{"formula": "ordered ZnSe0.25S0.75", "sg": "P-43m, cubic", "case": "H_i center, chemically ordered alloy, elemental reservoirs (Δμi = 0 for all species)", "xc": "HSE06 hybrid DFT", "remark": "a lower state may be missing; not checked against measurements", "defect formation energy E^f for a mid-gap Fermi level [eV]": 1.23, "equilibrium charge state for a mid-gap Fermi level [e]": 1, "formation energy (charge +1, Fermi level at VBM) [eV]": -0.29, "formation energy (charge -1, Fermi level at VBM) [eV]": 3.59}
{"formula": "ordered Ga0.25Al0.75P", "sg": "P-43m, cubic", "case": "Gd_Ga center, chemically ordered alloy, elemental reservoirs (Δμi = 0 for all species)", "xc": "rev-vdW-DF2 with HSE06 band edges", "remark": "not converged with the cell's size; the guest's 4f shell is frozen; not checked against measurements", "defect formation energy E^f for a mid-gap Fermi level [eV]": -0.04, "equilibrium charge state for a mid-gap Fermi level [e]": 0.00}
{"formula": "ordered AlSb0.125As0.875", "sg": "F-43m, cubic", "case": "Cr_Al center, ordered-alloy host, Wyckoff position 16e, coordinated by 3 As and 1 Sb (mean bond length 2.49 Å), elemental reservoirs", "xc": "rev-vdW-DF2 with HSE06 band edges", "remark": "not checked against measurements", "defect formation energy E^f for a mid-gap Fermi level [eV]": 2.04, "equilibrium charge state for a mid-gap Fermi level [e]": 0.00}
{"formula": "ordered Hf0.5Zr0.5O2", "sg": "P-1, triclinic", "case": "Fe_Zr center, chemically ordered alloy, elemental reservoirs (Δμi = 0 for all species)", "xc": "rev-vdW-DF2 with HSE06 band edges", "remark": "not checked against measurements", "defect formation energy E^f for a mid-gap Fermi level [eV]": 7.35, "equilibrium charge state for a mid-gap Fermi level [e]": -1}
{"formula": "BiSbTe3", "sg": "P2/m, monoclinic", "case": "Ta_i center, chemically ordered alloy, elemental reservoirs (Δμi = 0 for all species)", "xc": "r2SCAN+rVV10 with HSE06 band edges", "remark": "an unsure finite-size correction; a lower state may be missing; not checked against measurements", "defect formation energy E^f for a mid-gap Fermi level [eV]": 1.60, "equilibrium charge state for a mid-gap Fermi level [e]": 3}
{"formula": "MgZnSe2", "sg": "P-4m2", "case": "Nb on Mg's site, an ordered alloy, with the pure elements as reservoirs", "xc": "rev-vdW-DF2 with HSE06 band edges", "remark": "not checked against measurements", "defect formation energy E^f for a mid-gap Fermi level [eV]": 2.96, "equilibrium charge state for a mid-gap Fermi level [e]": 1}
{"formula": "ordered Ga0.5Al0.5Sb", "sg": "P-4m2, tetragonal", "case": "Mn_Ga center, chemically ordered alloy, elemental reservoirs (Δμi = 0 for all species)", "xc": "rev-vdW-DF2 with HSE06 band edges", "remark": "not checked against measurements", "defect formation energy E^f for a mid-gap Fermi level [eV]": 1.18, "equilibrium charge state for a mid-gap Fermi level [e]": -1}
{"formula": "ordered Mg0.5Zn0.5O", "sg": "Pmc2_1, orthorhombic", "case": "Sc_Zn center, chemically ordered alloy, elemental reservoirs (Δμi = 0 for all species)", "xc": "r2SCAN with HSE06 band edges", "remark": "not checked against measurements", "defect formation energy E^f for a mid-gap Fermi level [eV]": -5.17, "equilibrium charge state for a mid-gap Fermi level [e]": 1}
{"formula": "ordered AlSb0.75As0.25", "sg": "P-43m, cubic", "case": "S_As center, chemically ordered alloy, elemental reservoirs (Δμi = 0 for all species)", "xc": "r2SCAN+rVV10 with HSE06 band edges", "remark": "not checked against measurements", "defect formation energy E^f for a mid-gap Fermi level [eV]": -0.16, "equilibrium charge state for a mid-gap Fermi level [e]": 1}
{"formula": "ordered Sc0.125Al0.875N", "sg": "Cm, monoclinic", "case": "P_i center, chemically ordered alloy, elemental reservoirs (Δμi = 0 for all species)", "xc": "HSE06 hybrid DFT", "remark": "a lower state may be missing; not checked against measurements", "defect formation energy E^f for a mid-gap Fermi level [eV]": 5.63, "equilibrium charge state for a mid-gap Fermi level [e]": 0.00, "formation energy (charge +3, Fermi level at VBM) [eV]": -1.52, "formation energy (charge 0, Fermi level at VBM) [eV]": 5.63}
{"formula": "ordered AlSb0.5As0.5", "sg": "P-4m2, tetragonal", "case": "F_As center, chemically ordered alloy, elemental reservoirs (Δμi = 0 for all species)", "xc": "r2SCAN+rVV10 with HSE06 band edges", "remark": "not checked against measurements", "defect formation energy E^f for a mid-gap Fermi level [eV]": -1.50, "equilibrium charge state for a mid-gap Fermi level [e]": 0.00}
{"formula": "ferroelectric lithium tantalate", "sg": "R3c, rhombohedral", "case": "P_Ta center, μi = μi(pure element) for every species", "xc": "rev-vdW-DF2 with HSE06 band edges", "remark": "not checked against measurements", "defect formation energy E^f for a mid-gap Fermi level [eV]": 4.92, "equilibrium charge state for a mid-gap Fermi level [e]": 0.00}
{"formula": "zirconium silicate", "sg": "I4_1/amd, tetragonal", "case": "La_Zr center, μi = μi(pure element) for every species", "xc": "HSE06 hybrid DFT", "remark": "a lower state may be missing; a hybrid suits this metal reservoir poorly; not checked against measurements", "defect formation energy E^f for a mid-gap Fermi level [eV]": 1.66, "equilibrium charge state for a mid-gap Fermi level [e]": -1, "formation energy (charge +1, Fermi level at VBM) [eV]": 3.94, "formation energy (charge -1, Fermi level at VBM) [eV]": 4.89}
{"formula": "MgAl2O4 spinel", "sg": "Fd-3m", "case": "Y on Al's site, with the pure elements as reservoirs", "xc": "r2SCAN with HSE06 band edges", "remark": "not converged with the cell's size; not checked against measurements", "defect formation energy E^f for a mid-gap Fermi level [eV]": 0.83, "equilibrium charge state for a mid-gap Fermi level [e]": 0.00}
{"formula": "ordered In0.25Al0.75P", "sg": "P-43m, cubic", "case": "B_In center, chemically ordered alloy, elemental reservoirs (Δμi = 0 for all species)", "xc": "rev-vdW-DF2 with HSE06 band edges", "remark": "not checked against measurements", "defect formation energy E^f for a mid-gap Fermi level [eV]": 0.76, "equilibrium charge state for a mid-gap Fermi level [e]": 0.00}
{"formula": "silicon carbodiimide nitride", "sg": "Aea2, orthorhombic", "case": "Fe_i center, μi = μi(pure element) for every species", "xc": "HSE06 hybrid DFT", "remark": "a lower state may be missing; a hybrid suits this metal reservoir poorly; not checked against measurements", "defect formation energy E^f for a mid-gap Fermi level [eV]": 2.25, "equilibrium charge state for a mid-gap Fermi level [e]": 1, "formation energy (charge +2, Fermi level at VBM) [eV]": -2.91, "formation energy (charge +1, Fermi level at VBM) [eV]": -0.64, "formation energy (charge 0, Fermi level at VBM) [eV]": 2.70, "formation energy (charge -1, Fermi level at VBM) [eV]": 6.48}
{"formula": "ordered GeSe0.75S0.25", "sg": "P-1, triclinic", "case": "Co_Ge center, ordered alloy, Wyckoff site 2i with 1 S and 2 Se neighbors at an average distance of 2.53 Å, chemical potentials of the pure elements", "xc": "HSE06 hybrid DFT", "remark": "a hybrid suits this metal reservoir poorly; not checked against measurements", "defect formation energy E^f for a mid-gap Fermi level [eV]": -0.41, "equilibrium charge state for a mid-gap Fermi level [e]": 0.00, "formation energy (charge 0, Fermi level at VBM) [eV]": -0.41, "formation energy (charge -1, Fermi level at VBM) [eV]": 0.55}
{"formula": "rutile germania", "sg": "P4_2/mnm, tetragonal", "case": "Mo_i center, μi = μi(pure element) for every species", "xc": "r2SCAN with HSE06 band edges", "remark": "a lower state may be missing; an unsure finite-size correction; not checked against measurements", "defect formation energy E^f for a mid-gap Fermi level [eV]": 3.42, "equilibrium charge state for a mid-gap Fermi level [e]": 3}
{"formula": "zinc-blende gallium phosphide", "case": "Re_Ga center, μi = μi(pure element) for every species", "xc": "r2SCAN with HSE06 band edges", "remark": "not checked against measurements", "defect formation energy E^f for a mid-gap Fermi level [eV]": 2.37, "equilibrium charge state for a mid-gap Fermi level [e]": 0.00}